DFT results

* tetragonal (P42/nmc) ZrO2 co-doped with 6.25 at.% Gd and 6.25 at.% Ta (cation basis), stress-free, one quasi-random Zr28Gd2Ta2O64 cell: DFT (LDA) (remark: not checked against measurements) pseudocubic short-axis length 5.041 Å, middle pseudocubic lattice parameter 5.067 Å, longest pseudocubic axis 5.109 Å
* clean Ir(111), reaction Ru(tmm)(CO)3 → Ru(tmm)(CO)2* + CO* (Ru(tmm)(CO)3 = tricarbonyl(trimethylenemethane)ruthenium), 1.02 nm² cell: r2SCAN+rVV10 (remark: this method missed its lab check on barriers) ΔETS (vs. separated reactants) -3.21 eV
* bare TiN(100), bis(cyclopentadienyl)ruthenium adsorbed on a full inhibitor layer of butylphosphonic acid (bound by BuPO3H2 → PC4H10O3* + ½ H2; 5.6 per nm²), 1.78 nm² cell, gas at 10 Pa: transition-state theory on rev-vdW-DF2//r2SCAN+rVV10 (remark: not checked against measurements; its electronic state is in doubt; with estimated vibrations) log10 θeq of the intact molecule at 250 °C, neglecting reactions -9.5
* the gas-phase dissociative ionization e⁻ + IrCp → Ir + Cp⁺ + 2 e⁻: ωB97M-V//ωB97X-D3(BJ) (remark: not checked against measurements; includes a large, rough spin-orbit shift) thermodynamic energy threshold E_thr at 0 K 11.22 eV
* OsO2 in P42/mnm, r2SCAN structure: HSE06 + Boltzmann transport with a constant mean free path (remark: the same calculation in r2SCAN missed its lab check) apparent carrier concentration from the magnitude of the mean Hall coefficient at 295 K 1.25 ×10²² cm⁻³, ratio of Hall mobility to mean free path (in nm) at 295 K 2.46 cm2/V·s
* non-crystalline Ga-Zn oxide of metal composition Ga:Zn = 1:1, Ga atom (bonded to 5 O at 1.89 to 2.01 Å), defect-free, quenched sample 2: LAK on r2SCAN geometries (remark: such values missed their lab check; a learned potential made the glass) ⁷¹Ga NMR quadrupolar coupling parameter C_Q 22.8 MHz
* InGaZnO4 in a low-density amorphous state at 4.75 g/cm³, H atom (of a hydroxyl; nearest O at 0.971 and 2.50 Å; its O has Zn at 2.00 Å (which has 4 O), In at 2.33 Å (5 O), In at 2.48 Å (4 O)) at interstitial H (charge -1; as a hydroxyl; nearest metals Zn at 2.5 Å, In at 2.8 Å, Ga at 2.9 Å, In at 2.9 Å and Ga at 3.5 Å): HSE06 on r2SCAN geometries (remark: such values missed their lab check, which had only other elements; a learned potential made the glass; it may ionize in a larger cell; metals trap two of the electrons, and in HSE06 such forms are almost never as stable as charge +1; includes a lasting rearrangement of the glass) ²H QCC (C_Q) 0.293 MHz, quadrupolar asymmetry parameter ηQ 0.03
* the gas-phase protolysis MoCl5 + CH3OH → Mo(CH3O)Cl4 + HCl: r2SCAN-D4//ωB97X-D3(BJ) (remark: the same calculation in ωB97M-V missed its lab check on activation energies) ΔH‡(298 K) relative to separated reactants on the doublet surface -15.7 kJ/mol